Simulation summary

Compound; Symmetry; Theory; Remark; Hole effective mass mh* harmonically averaged over directions [m_0]
ZnSnO3; Amm2; r²SCAN; doubtful; 1.486
Mg2CuAlSe4; I-42m; r2SCAN+D4+SOC; -; 0.862